Simulation summary

[HISS] In dangling bond (backed by two P and one O) with Si in place of the In near the interface of Al2O3 on In-terminated InP(001), 0.3 Å into InP from its cation-terminated (001) underside, which forms interface 2 with Al2O3 (remark: one site in one model; shallow levels aren't counted; the defect moves or rebonds away from this site): equilibrium trap charge state with the Fermi level at E_v of InP = 2 e, most stable defect charge when the Fermi energy is at the bottom of the InP conduction band = 1 e